GGA-PBEsol gives Al-substituted polar orthorhombic ZrO2 with Al on 6.25% of cation sites and 1.56% of the O sites vacant to compensate it (Zr30Al2O63 SQS supercell, one configuration, matched to the polar phase's (111) plane at +2% biaxial strain, own lowest-energy orientation) (remark: not checked against measurements; the best-oriented polar phase is strongly distorted) a shortest edge of the pseudocubic cell of 5.067 Å, a middle edge of the pseudocubic cell of 5.074 Å and a longest edge of the pseudocubic cell of 5.285 Å.
r²SCAN gives Rh (fcc) sigma-9 (221)[1-10] symmetric tilt boundary containing Cl (areal solute density 1/0.87 nm⁻²) (remark: this method missed its lab check) a segregation energy from a substitutional site in bulk Rh (negative if bound) (most stable site) of -1.24 eV.
DD-PBE0 on HSE06 geometries predicts that the As-B pair (As_Si–B_Si) in low quartz (SiO2) (charge -1, spin 1/2, about C1 symmetry, nucleus: O with 1 B at 1.49 Å and 1 As at 1.77 Å, 1.77 Å from the atom with the most spin) (remark: this charge is never the stable one) has an isotropic ¹⁷O hyperfine coupling a of -75.2 MHz, an axial ¹⁷O hyperfine coupling b (A∥ = a + 2b) of -52.6 MHz, a quadrupole coupling eQVzz/h of ¹⁷O of -7.91 MHz and a net spin on the atom (in its Voronoi cell) of 0.281 electrons.
DD-PBE0 predicts that interstitial O in amorphous In-Ga oxide (In:Ga = 3:1) (at a site where it rests at charge 0 as a peroxide ion, with O bonded to In at 2.13 Å, In at 2.32 Å, In at 2.38 Å, and O bonded to In at 2.14 Å, In at 2.15 Å, Fermi level at the conduction band minimum, against ½O2) (remark: a learned potential made the glass; not checked against measurements, and a related check on crystals missed; one site in one model) has a formation energy (charge 0) of 1.22 eV.
r²SCAN ΔSCF gives a Si atom (bonded to 4 O at 1.59 to 1.65 Å; 4.1 Å into the amorphous SiO2 from the electrode's outer plane) in a stack of amorphous HfO2 and amorphous SiO2 between TiN(001) electrodes with 1.7 more O per nm² (remark: atoms' shifts narrowly missed their lab check; one small model of the interface; the shift's zero is unsure by a few tenths of an eV; the frozen core made Si's shifts 12% too large in test molecules) a core-level Si 2p binding-energy shift (relative to the mean line 3 to 5.5 Å from the metal in the amorphous SiO2) of 0.56 eV.
r²SCAN+rVV10 predicts that antipolar orthorhombic (Pbca) ZrO2 with Ba on 6.25% of the cation sites and compensating vacancies on 3.12% of the O sites (stress-free, one quasi-random Zr30Ba2O62 cell) has a mean Bader charge of Ba of 1.54 e, a mean Bader charge of Zr of 2.68 e and a mean Bader charge of O of -1.34 e.
r²SCAN+rVV10 predicts that the reaction Ru(C6H6)(chd) → Ru(C6H6)* + chd (Ru(C6H6)(chd) = (benzene)(1,3-cyclohexadiene)ruthenium) at a full inhibitor layer of acetic acid (bound by AcOH + NH2* → C2H3O2* + NH3; 4.3 per nm²), less one molecule per cell, on a-Si3N4 slab terminated by NH2 (4.3 nm⁻²) and NH (4.3 nm⁻²) (1.16 nm² supercell) (remark: not checked against measurements; from a constrained structure, not a true saddle; its edge-sharing tetrahedra may be unusually reactive; one patch of a glass that a learned potential made; the constraint may raise the top; the slab has a lower form) has a transition-state energy (relative to the separated reactants) of 2.64 eV, an activation barrier (from the adsorbed state) of 3.51 eV and a shift of the transition-state energy by the inhibitor (inhibited less uninhibited surface, each at its best site) of 0.82 eV.
RPBE gives Fe (#229) (fully relaxed (112)[-1-11] shear deformation) (remark: the same calculation in PBEsol missed its lab check; functionals differ widely for this metal) an ideal shear strength (first peak of the true stress) of 5.28 GPa.